DFT results

[rev-vdW-DF2] transition state for F diffusion into Si/Ti-terminated Ti5Si3(0001), 10.4 fluorine atoms per square nanometre adsorbed (5 per cell), the most weakly bound one between its most stable site up to 2.15 Å deep and its most stable site 2.15 to 4.3 Å deep, the others staying on the surface: height h of F above the top atoms of the bare surface = -2.79 Å, shortest F–Ti distance = 2.00 Å, distance from F to its nearest F neighbor in the adlayer = 2.60 Å, AIM atomic charge q_F = -0.82 e
[rev-vdW-DF2] the transition state for diffusion of F into the Ni/Si-terminated NiSi(010) surface, axes b < a < c, 1.7 F atoms/nm², between its most stable site on the surface and that up to 2.15 Å deep (remark: the saddle leads to a state with a displaced host atom): height h of F above the top atoms of the bare surface = -2.07 Å, shortest F–Si distance = 1.74 Å, shortest F–Ni distance = 2.14 Å, AIM atomic charge q_F = -0.88 e
[rev-vdW-DF2] interstitial F in the subsurface of Al-terminated RuAl(100), least strongly bound atom of the F adlayer (5.6 nm⁻², 4 per cell), lowest-energy site at a depth of 2.15 to 4.3 Å, other adatoms remaining on the surface: height h of F above the top atoms of the bare surface = -2.33 Å, shortest F–Al distance = 1.86 Å, shortest F–Ru distance = 2.15 Å, distance from F to its nearest F neighbor in the adlayer = 4.68 Å, AIM atomic charge q_F = -0.95 e
[rev-vdW-DF2] subsurface F_i beneath Co/Si-terminated CoSi(100), F coverage of 1.3 atoms/nm², most favorable site 2.15 to 4.3 Å beneath the surface: height h of F above the top atoms of the bare surface = -2.69 Å, shortest F–Si distance = 1.76 Å, shortest F–Co distance = 1.93 Å, AIM atomic charge q_F = -0.90 e